{"compound": "HfGeSi2O8", "space_group": "Immm", "method": "r²SCAN", "remark": "doubtful: two programs disagree under PBEsol", "average Hf-site bond length (6 nearest neighbors) [Å]": 2.020}
{"compound": "HfNb3S8 (hafnium niobium sulfide)", "space_group": "C2/m", "method": "r2SCAN+D3(BJ)", "average Hf-site bond length (6 nearest neighbors) [Å]": 2.513}
{"compound": "HfS2", "space_group": "C2/m", "method": "r²SCAN", "average Hf-site bond length (6 nearest neighbors) [Å]": 2.540}